MACE-MPA-0 (machine-learned potential) gives BaEu5Ca2Mg4 in #139 (remark: doubtful: the cell and its end members may not have kept one structure) a Ba3CaMg2–Eu3CaMg2 mixing energy (P4/mmm endmembers as reference) of 13.71 meV/atom.